r2SCAN+SOC predicts that Ba2B2O5 (P21/c, no. 14) has a hole-band spin splitting of 0.00 meV, a valence-band spin-splitting strength αv of 0.00 eV Å, a SOC-induced conduction-band spin splitting of 0.00 meV and a conduction-band spin-splitting constant α of 0.00 eV Å.
r2SCAN+SOC gives Ca6GaN5 (P63/mcm, no. 193) a hole-band spin splitting of 0.00 meV, a valence-band spin-splitting strength αv of 0.00 eV Å, a SOC-induced conduction-band spin splitting of 0.00 meV and a conduction-band spin-splitting constant α of 0.00 eV Å.
r2SCAN+SOC predicts that CaAl2S4 (Fddd, no. 70) has a hole-band spin splitting of 0.00 meV, a valence-band spin-splitting strength αv of 0.00 eV Å, a SOC-induced conduction-band spin splitting of 0.00 meV and a conduction-band spin-splitting constant α of 0.00 eV Å.
r2SCAN+SOC gives TlBaPaS4 (I4mm, no. 107) a hole-band spin splitting of 0.00 meV, a valence-band spin-splitting strength αv of 0.05 eV Å and a SOC-induced conduction-band spin splitting of 0.00 meV.
r2SCAN+SOC gives K6HBr5 (C2/m, no. 12) a hole-band spin splitting of 0.00 meV, a valence-band spin-splitting strength αv of 0.00 eV Å, a SOC-induced conduction-band spin splitting of 0.00 meV and a conduction-band spin-splitting constant α of 0.00 eV Å.
r2SCAN+SOC predicts that C4H4BrKN2O3 (P21/c, no. 14) has a hole-band spin splitting of 0.00 meV, a valence-band spin-splitting strength αv of 0.00 eV Å, a SOC-induced conduction-band spin splitting of 0.00 meV and a conduction-band spin-splitting constant α of 0.00 eV Å.
r2SCAN+SOC gives Ag5PS4Br2 (Amm2, no. 38) a hole-band spin splitting of 7 meV, a SOC-induced conduction-band spin splitting of 0.00 meV and a conduction-band spin-splitting constant α of 0.05 eV Å.
r2SCAN+SOC gives CsNb4Cl11 (Pmma, no. 51) a hole-band spin splitting of 0.00 meV, a valence-band spin-splitting strength αv of 0.00 eV Å, a SOC-induced conduction-band spin splitting of 0.00 meV and a conduction-band spin-splitting constant α of 0.00 eV Å.